Calculated properties

When Al₂CuPt₂Ru (P4̄m2, No. 115) is calculated with r2SCAN+SOC, the density of states within about 0.2 eV of the Fermi level is 0.618 states/eV per atom.
We ran DFT-PBEsol on Sn₂HfBa₃O₉ (P3̄m1, No. 164) and found that its static permittivity is 24.8.
When Ni₂IrNb₃ (P4/mmm, No. 123) is calculated with DFT-r2SCAN, the lowest optical phonon at the zone centre (negative if imaginary) is 79.63 cm⁻¹.
When Ba10CaLa (I4/mmm) (+1% biaxial strain in the (100) plane) is calculated with MACE-MPA-0 (machine-learned potential) (remark: without LO-TO splitting), the top optical phonon is 109 cm-1.